Computed values

NbV4Zr in F-43m, substitutional titanium on the zirconium site (Ti(Zr)), 1-in-4 replacement; mBEEF (remark: doubtful: the pseudopotential, basis or grid may have caused an error); density of electronic states g(E) within roughly 0.4 eV on either side of the Fermi level: 1.488 states/eV per atom